gaseous Zr(SH)⁻, singlet, rearranged, anion of: (sulfanyl)zirconium / ωB97X-D3(BJ) / Zr-S internuclear distance 2.234 Å